Simulation summary

At the HSE06 on r2SCAN geometries level, a Zn atom (bonded to 4 O; 3.19 Å from the defect) (the higher in coupling of 2 such) at an O vacancy holding two H (charge +2; as one H on metal and a hydroxyl; the missing O was bonded to 3 Zn; nearest metals Zn at 1.8 Å, Zn at 2.2 Å, Zn at 2.5 Å, Zn at 3.2 Å and In at 3.7 Å) in a-InGaZnO₄ (cooling rate 270 K/ps) (remark: such values missed their lab check; a learned potential made the glass) shows a quadrupole coupling C_Q of ⁶⁷Zn of 25.3 MHz. At the transition-state theory on HSE06-D3(BJ)//r2SCAN+rVV10 level, HfCl4 adsorbed on a full inhibitor layer of HCOOH (bound by HCOOH + OH* → CHO2* + H2O; 4.1 per nm²) on non-crystalline SiO₂ with 4.1 surface OH groups per square nanometer (slab cell with a surface area of 1.45 nm²) (remark: not checked against measurements; one patch of a glass that a learned potential made; the slab has a lower form; with estimated vibrations) shows a Arrhenius activation energy of molecular desorption (250 °C) of 1.29 eV, a log10 of the rate constant of molecular desorption in s⁻¹ (150 °C) of 2.6, a log10 of the rate constant of molecular desorption in s⁻¹ (250 °C) of 5.5 and a log10 of the rate constant of molecular desorption in s⁻¹ (350 °C) of 7.5.